Calculated properties

Formula	System	Theory	Remark	Marcus barrier for valence-band hole capture by the -1 charge state [eV]
Ge-I	substitutional Nb impurity, overall spin moment 1 μB when the defect charge is 0, 2 μB when it is -1	HISS	such barriers missed their lab check, and real ones can be far lower	0.41